Computed values

compound & space group & case & functional & remark & substitution energy [eV] \\
\hline
hexagonal WMo$_{3}$S$_{4}$Te$_{4}$ & P$\bar{6}$m2, #187 & Br$_{\mathrm{S}}$ center (next to 3 Mo), substituted fraction x = 1/16 & DFT (r2SCAN) & doubtful: it includes the strain energy of another functional's geometry & 1.07 \\